With PBEsol, we obtain for a neutral Ca self-interstitial in Ca9In4N (space group P-1) (28-atom cell) an average DOS within approximately ±0.4 eV of the Fermi level of 0.732 states/eV per atom.

With r²SCAN+D3(BJ), we obtain for a neutral Pd-site vacancy in MgPd2Au5 (space group Pbam) (32-atom cell, from the pure elements) a defect formation enthalpy ΔHf of 1.37 eV.

Calculations on Zr4SiC2 (space group Cmcm) with vdW-DF3-opt2 yield an enthalpy of formation of -0.87 eV/atom.

Calculations on a neutral S self-interstitial in InGa3S4 (space group R3m) (32-atom cell) with HSE06+D3(BJ) yield a calculated largest eigenvalue gap in the neighborhood of the Fermi level of 1.866 eV and a calculated energy gap between occupied and unoccupied states of 1.866 eV.

Calculations on a Ga-on-Ag substitution in AgAlTe2 (space group I-42d) (1 in 8) with HSE06 yield a unit-cell edge length a of 6.466 angstrom, a c-axis lattice parameter of 12.03 angstrom, an average nearest-neighbor distance at the 4-coordinate dopant site of 3.011 angstrom and a ΔV/V (per-atom volumes) of 1.969 %.

Calculations on a Bi-on-Ge substitution in Mo3Ge2Si4 (space group I4/mmm) (25% Bi) with AM05 yield an average DOS within approximately ±0.4 eV of the Fermi level of 0.227 states/eV per atom.

Calculations on a neutral Pt-site vacancy in TiPtPd (space group Pnma) (24-atom cell, from the pure elements) with SCAN+rVV10 (remark: doubtful: it includes the strain energy of another functional's geometry) yield a defect formation enthalpy ΔHf of 3.10 eV.

With PBEsol, we obtain for a Fe-on-Cu substitution (site 1 of 2) in enargite Cu3AsS4 (1 in 12) an energy of substitution of 0.26 eV.

Calculations on a (110)-oriented surface of HgZnSSe (space group P222_1) (8.1 Å film) with AM05 yield a calculated VBM–CBM gap of 1.60 eV.

Calculations on an I-on-Se substitution (next to 3 Mg and 1 Zn) in MgZn5S4Se2 (space group P3m1) (1 in 6) with r²SCAN yield a unit-cell edge length a of 3.929 angstrom, a c-axis lattice parameter of 19.48 angstrom, an average nearest-neighbor distance at the 4-coordinate dopant site of 2.844 angstrom and a ΔV/V (per-atom volumes) of 2.941 %.

Calculations on Sc3Ru2Pt (space group P4/mmm) with HSE06 yield an average DOS within approximately ±0.2 eV of the Fermi level of 0.364 states/eV per atom.

With SevenNet-l3i5 (machine-learned potential), we obtain for a (10-10)-oriented surface of SrAu2Cu (space group R-3m) (5.1 Å film) a specific surface energy of 0.70 J/m2.

Calculations on a (001)-oriented surface of PtPd8Sn2 (space group Immm) (5.9 Å film) with HISS yield a calculated VBM–CBM gap of 0.00 eV.

With r²SCAN, we obtain for a neutral Zn-on-Cu antisite in Sc4Cu2ZnAl (space group R-3m) (32-atom cell, from the pure elements) a defect formation enthalpy ΔHf of -0.36 eV.

With SOGGA11-X, we obtain for a Pb-on-Li substitution (6-fold site) in Li2MgCoF6 (space group R3) (1 in 8) a calculated energy gap between occupied and unoccupied states of 2.884 eV, a total spin moment per cell of 11 μB and a max. atomic spin moment ms of 2.801 μB.

With HISS, we obtain for a (001)-oriented surface of Zr5Te4 (space group I4/m) (5.7 Å film) a calculated VBM–CBM gap of 0.00 eV.